Calculated properties

Ti2RuO6 [P21/c]; r²SCAN+U; average volume per atom: 10.6 Å³/atom
zirconium tantalum germanide (ZrTa2Ge3) [P1]; r²SCAN; average volume per atom: 17.5 Å³/atom
copper iron fluoride (Cu2FeF6) [P21/c]; r²SCAN+U; average volume per atom: 11.7 Å³/atom
magnesium beryllium arsenide (Mg5Be7As8) [Pm]; r²SCAN+rVV10; average volume per atom: 16.4 Å³/atom